DFT results

crystal & symmetry & method & absorption of a small sphere in water (400 to 700 nm) [μm²/μm³] & absorption of a small sphere in water (700 to 1350 nm) [μm²/μm³] \\
\hline
Nb5Mo3 & No. 123 & r²SCAN & 11 & 4.0 \\
YAg4Zn & C2/m & r²SCAN & 21 & 4.9 \\
WCr4Pt & No. 216 & r²SCAN & 8.8 & 2.9 \\
KAu3In4 & No. 123 & r²SCAN & 19 & 3.5 \\
Ag6Zn5Al & No. 65 & r²SCAN & 18 & 1.6 \\
SrCaLa2Co & No. 123 & r²SCAN & 26 & 6.7 \\
Sc2CuAu3 & P4mm & r²SCAN & 15 & 6.9 \\
Hf4Ru5Ga & P4/mmm & r²SCAN & 9.2 & 4.0 \\